Simulation summary

Within AM05, MgZr₃Sc₃Sn (Pm) (remark: doubtful: it includes the strain energy of another functional's geometry) is found to have a formation energy referenced to the P-6m2 phases of MgZr₆Sn and MgSc₆Sn of 31.43 meV per atom.